Calculated properties

Crystal & Space group & Case & Method & Remark & Result \\
\hline
gas-phase dissociative electron attachment e⁻ + IrCp(N2) → Ir(N2) + Cp⁻ & - & - & B2GP-PLYP-D3(BJ)//ωB97X-D3(BJ) & not checked against measurements & thermodynamic threshold (T = 0 K) 1.79 eV \\
InGaZnO4 & P2/m & N on O's site next to a vacancy of Zn, Ga and Zn ordered in rows, charge -2, spin 1/2, on the O site with 2 Ga and 2 Zn at a mean 2.03 Å, about Cs symmetry, nucleus: In with 6 O at 2.14 to 2.23 Å, 3.1 Å from the atom with the most spin & PBEsol on HSE06 geometries & the isotropic part lacks core polarization & A$_{iso}$(¹¹⁵In) -34.4 MHz; anisotropic ¹¹⁵In hyperfine interaction constant b (A∥ = a + 2b) 0.34 MHz \\
antipolar orthorhombic (Pbca) Hf0.5Zr0.5O2 with Dy on 6.25% of the cation sites and compensating vacancies on 1.56% of the O sites & - & stress-free, one quasi-random Hf15Zr15Dy2O63 cell & r2SCAN+rVV10 & not checked against measurements & shortest pseudocubic lattice parameter 5.029 Å; middle pseudocubic lattice parameter 5.095 Å; longest cell edge in the pseudocubic setting 5.255 Å \\
bare, unpassivated NiSi(010) (space group No. 62, Pnma setting, b shortest) & - & O atom (bonded to C, and to Si of the surface; O-C 1.27 Å, O-surface Si 1.78 Å) of intact adsorbed W(CO)6, coverage 0.89 × 10¹⁴ cm⁻² & PBEsol ΔSCF on r2SCAN+rVV10 geometries & its lab check passed, but had no case like this; the thin slab distorts; the surface is metastable, as it has a lower form; a bond of the surface opens & O 1s binding energy (referenced to the Fermi level, calibrated to one measured line) 532.50 eV \\
α-cristobalite SiO2(101) with 4.9 single silanols per nm² & - & C atom (in C6H18HfN3; bonded to 3 H and N; one of 2 alike) of the adsorbed product of the step O-Hf(NEtMe)3* + NH3 → O-Hf(NH2)(NEtMe)2* + HNEtMe (earlier: Hf(NEtMe)4 binds at O-H and loses NEtMe as HNEtMe), coverage 0.61 per nm² & r2SCAN+rVV10 & the product may have lower forms & smallest bond length d(C–H) 1.09 Å; longest C–H bond length 1.10 Å; bond distance R(C–N) 1.45 Å; height above the topmost non-hydrogen atom of the adsorbate-free surface 3.9 Å \\
V_O near the a-Al$_{2}$O$_{3}$/a-InGaZnO$_{4}$ interface & - & z = 2.0 Å into amorphous Al$_{2}$O$_{3}$, with z = 0 at interface 1 & r2SCAN meta-GGA & one site in one model; one charge is only metastable; the same calculation in HSE06 missed its lab check & +1/0 trap level above the valence band edge of amorphous InGaZnO$_{4}$ 1.56 eV \\
clean (110)-oriented RuAl surface & - & O atom (bonded to Mo, and to Al and 2 Ru of the surface) of intact adsorbed MoOCl4, coverage 1.00 × 10¹⁴ cm⁻² & r2SCAN ΔSCF on r2SCAN+rVV10 geometries & its lab check passed, but had no case like this; at best metastable, as a reacted form is lower & O 1s binding energy (referenced to the Fermi level, calibrated to one measured line) 531.12 eV \\
dissociative attachment process e + CHClI → I + CHCl⁻ in the gas phase & - & - & r2SCAN-D4//ωB97X-D3(BJ) & not checked against measurements & thermodynamic threshold (T = 0 K) 1.22 eV \\
P-substituted 4H-SiC (P63mc, 2.78% of C atoms replaced, dopant density 1.3×10²¹ cm⁻³) & - & periodically repeated neutral dopants, h site coordinated by 4 Si, r2SCAN lattice constants of the pristine host, site symmetry 3m, no SOC & r2SCAN meta-GGA & not checked against measurements; another form is close in energy, and other methods may prefer it & Fermi energy referenced to the CBM (RBA, dopant-free host, same electron density) 0.378 eV; rigid-band density of states at the Fermi level of the undoped host at the same electron concentration 7.7e+21 per eV per cm³ \\
InGaZnO4 (R3m) with Nb on 11.1% of the In sites (1.4×10²¹ cm⁻³) & - & crystal with Ga and Zn in separate layers, periodic array of neutral dopants, at the undoped r2SCAN lattice, site symmetry m, no spin-orbit coupling & r2SCAN meta-GGA & not checked against measurements; another form is close in energy, and other methods may prefer it & mean energy of the second-lowest majority-spin Nb d level in the conduction band (above the valence band edge) 3.19 eV; bottom of the second-lowest majority-spin Nb d level in the conduction band (above the valence band edge) 3.16 eV; top of the second-lowest majority-spin Nb d level in the conduction band (above the valence band edge) 3.21 eV; filling of the second-lowest majority-spin Nb d level in the conduction band 0.0 %; share on Nb of the second-lowest majority-spin Nb d level in the conduction band 64 % \\
isolated neutral V–Ge atom pair & - & lowest electronic state found, head-on collision, vs. center-of-mass energy & scalar-relativistic PBE0 & not checked against measurements & r$_{min}$(E = 1 eV) 1.796 Å; r$_{min}$(E = 3 eV) 1.686 Å; r$_{min}$(E = 10 eV) 1.492 Å; r$_{min}$(E = 30 eV) 1.264 Å; r$_{min}$(E = 100 eV) 1.002 Å; r$_{min}$(E = 300 eV) 0.760 Å \\
unimolecular decomposition of MnOCl$_{2}$(g) to MnOCl(g) and Cl(g) & - & - & PBE0-D3(BJ)//ωB97X-D3(BJ) & not checked against measurements & bond dissociation energy at 0 K 2.83 eV \\
alpha-Al$_{2}$O$_{3}$ & - & Pd at the Al position, charge +1, atom: O with 3 Al at 1.89 to 2.04 Å and 1 Pd at 1.99 Å, 2.0 Å from the defect & r2SCAN meta-GGA & - & ground-state q$_{Bader}$(O) -1.38 e; defect-induced change in the Bader charge on oxygen 0.29 e \\
amorphous In-Ga-Zn oxide (In:Ga:Zn = 1:3:6) & - & In atom (neighbours O at 2.11, 2.11, 2.12, 2.20 and 2.24 Å; nearest metal Zn at 3.10 Å; 8.13 Å from the defect) at an O vacancy (charge +1; the missing O was bonded to 1 In and 2 Zn; nearest metals In at 2.0 Å, Zn at 2.5 Å, Zn at 2.9 Å, Zn at 2.9 Å and Zn at 3.0 Å) & LAK on r2SCAN geometries & not checked against measurements; a learned potential made the glass; it may ionize in a larger cell; the isotropic part lacks core polarization; this form is never the stable one in HSE06 & ¹¹⁵In Fermi contact hyperfine coupling 33.7 MHz; ¹¹⁵In hyperfine coupling tensor principal component (smallest in magnitude) 33.3 MHz; ¹¹⁵In hyperfine coupling tensor principal component (intermediate in magnitude) 33.4 MHz; ¹¹⁵In hyperfine coupling tensor principal component (largest in magnitude) 34.4 MHz \\
gaseous Ti(SMe)4 & - & - & PBE0-D3(BJ) & - & molecular dipole moment 0.85 D; orbital energy of the HOMO -6.94 eV; calculated E$_{gap}$ (HOMO-LUMO) 4.52 eV; vibrational zero-point energy 409.5 kJ mol⁻¹; standard molar entropy at 298 K 563 J/(mol K); harmonic wavenumber of the strongest infrared band 449 cm-1 \\
an adlayer of PF3 on Al-terminated NiAl(100) & - & 1.0 nm² cell & rev-vdW-DF2 & not checked against measurements & ΔE$_{ads}$ per adsorbate (mean, 1.0 nm^-2, negative = exothermic) -2.34 eV; ΔE$_{ads}$ per adsorbate (mean, 2.0 nm^-2, negative = exothermic) -2.27 eV; ΔE$_{ads}$ per adsorbate (mean, 3.0 nm^-2, negative = exothermic) -2.21 eV \\
Sc5Pd4Si6 & Immm & r2SCAN structure, axes a < b < c & r2SCAN + Boltzmann transport with a constant mean free path & not checked against measurements & Δρ$_{⊥}$/ρ$_{0}$ (orbital, averaged over three axes, Bλ = 100 T·nm) 3.9 %; Δρ$_{⊥}$/ρ$_{0}$ (orbital, averaged over three axes, Bλ = 1000 T·nm) 83 %; relative resistivity change from orbital motion in a longitudinal magnetic field, averaged over three axes at Bℓ = 100 T nm 2.0 %; relative resistivity change from orbital motion in a longitudinal magnetic field, averaged over three axes at Bℓ = 1000 T nm 34 % \\
Mo(CH2CHCH2)(CO)2 adsorbed on Mo(321) & - & - & rev-vdW-DF2 & - & net Bader charge of the adsorbate -2.82 e; ΔΦ upon adsorption (1 adsorbate per 1.11 nm²) -0.15 eV; top harmonic vibrational frequency of the adsorbed species 3062 cm-1 \\
amorphous oxide with a metal composition of In:Ga:Zn = 1:1:2 & - & O atom (bonded to 1 In, 1 Ga and 1 Zn; 2.62 Å from the defect) at interstitial H (charge +1; as a hydroxyl; nearest metals In at 2.5 Å, Zn at 2.5 Å, Zn at 2.5 Å, Ga at 2.9 Å and In at 3.2 Å) & HSE06 on r2SCAN geometries & such values missed their lab check; a learned potential made the glass & ¹⁷O quadrupolar coupling constant C_Q 6.08 MHz \\
elementary step H$_{2}$* → 2H* on the Ru(0001) surface & - & - & rev-vdW-DF2 & not checked against measurements & reaction energy at infinite separation of the adsorbed species -0.71 eV \\
w-ZnO & - & single-domain (0001) epitaxial film, -3% in-plane biaxial strain & r2SCAN meta-GGA & not checked against measurements; may be wrong, to judge by measurements & substrate-clamped piezoelectric constant d$_{33}$,f in the out-of-plane direction 3.31 pm/V \\
gas-phase dissociative electron attachment e⁻ + MoMe(CO)2 → Mo(CO)2 + CH3⁻ & - & - & B2GP-PLYP-D3(BJ)//ωB97X-D3(BJ) & not checked against measurements; a ground state's spin is unsure & thermodynamic threshold (T = 0 K) 2.61 eV \\
Nd-doped m-ZrO$_{2}$ (P21/c), 6.25 cat% Nd, with 1.56% compensating O vacancies & - & unstressed, disorder represented by a single Zr$_{30}$Nd$_{2}$O$_{63}$ quasirandom cell & DFT-LDA & not checked against measurements & shortest pseudocubic lattice parameter 5.108 Å; middle pseudocubic lattice parameter 5.212 Å; longest cell edge in the pseudocubic setting 5.252 Å \\
monoclinic HfO2 & P21/c & Co on Hf's site, charge 0, spin 5/2, about C1 symmetry, nucleus: Co with 6 O at 1.85 to 2.14 Å, part of the defect and with the most spin & HSE06 hybrid DFT & a lower, rearranged state exists & Voronoi spin population of the atom 3.203 electrons; s-projected spin magnetization within the atom's PAW sphere 0.001 electrons; p-orbital spin population in the atom's PAW sphere 0.008 electrons; atomic d spin population ρ$_{d}$ (PAW sphere) 3.161 electrons \\
transition state of the gas-phase oxidative addition Rh(MeCp) + Si2H6 → Rh(MeCp)(SiH3)2 & - & triplet pathway, step 2 of 2 & ωB97X-D3(BJ) & - & d(Si–Si) of the breaking bond 2.34 Å; breaking Si–Si bond order from Mayer analysis 0.87; Rh–Si bond length (shorter bond formed by the reaction) 2.37 Å; Mayer BO of the shorter Rh-Si bond created by the reaction 0.59; rhodium–silicon distance of the longer bond formed during the reaction 2.68 Å; MBO of the longer Rh–Si bond formed by the reaction 0.32 \\
amorphous Ga-Zn oxide (Ga:Zn = 5:1) & - & Ga atom (bonded to 4 O; 3.99 Å from the defect) at interstitial H (charge -1; as a hydroxyl; nearest metals Zn at 2.4 Å, Ga at 2.4 Å, Ga at 2.9 Å, Ga at 3.1 Å and Ga at 3.6 Å) & LAK on r2SCAN geometries & such values missed their lab check; a learned potential made the glass; metals trap two of the electrons, and in HSE06 such forms are almost never as stable as charge +1; includes a lasting rearrangement of the glass & gallium-71 quadrupolar coupling C_Q -18.7 MHz \\
bixbyite In2O3 & Ia-3 & interstitial H next to interstitial O, charge 0, spin 1/2, about C1 symmetry, nucleus: In with 6 O at 2.17 to 2.24 Å, 2.64 Å from the atom with the most spin & DD-PBE0 on HSE06 geometries & this charge is never the stable one; the isotropic part lacks core polarization & A$_{iso}$(¹¹⁵In) -48.6 MHz; anisotropic ¹¹⁵In hyperfine interaction constant b (A∥ = a + 2b) -1.87 MHz \\
cubic O$_{3}$SrTi & Pm$\bar{3}$m & Zr at the Sr position & DD-RSH-CAM & - & shortest Zr–O bond length, q = +2 2.02 Å; magnitude of the Zr displacement from its lattice site for defect charge +2 0.76 Å; shortest Zr–O bond length, q = +1 2.03 Å; magnitude of the Zr displacement from its lattice site for defect charge +1 0.78 Å \\
dissociative attachment process e + SnFBr → Br + SnF⁻ in the gas phase & - & - & PBE0-D3(BJ)//ωB97X-D3(BJ) & not checked against measurements & thermodynamic threshold (T = 0 K) 2.34 eV \\
gaseous CrI3 & - & name: chromium triiodide & ωB97M-V//ωB97X-D3(BJ) & not checked against measurements; includes a large, rough spin-orbit shift; spin-contaminated & vertical ionization energy 8.95 eV \\
amorphous In-Zn oxide (In:Zn = 1:3) & - & O atom (bonded to 2 In and 2 Zn; 3.03 Å from the defect) at an O vacancy holding one H (charge +1; as H on metal; the missing O was bonded to 1 In and 3 Zn; nearest metals Zn at 2.0 Å, Zn at 2.0 Å, In at 2.4 Å, Zn at 2.4 Å and Zn at 3.2 Å) & r2SCAN meta-GGA & such values missed their lab check; a learned potential made the glass; the sign means little, as η is near 1 & ¹⁷O quadrupolar coupling constant C_Q 3.40 MHz; quadrupolar asymmetry 0.93 \\
ferroelectric LiO$_{3}$Ta & - & C at the Li position & r2SCAN with HSE06 band edges & the host's gap is unsure & E(+1/+3) - E$_{VBM}$ 4.06 eV; E$_{CBM}$ - E(+1/+3) 1.38 eV \\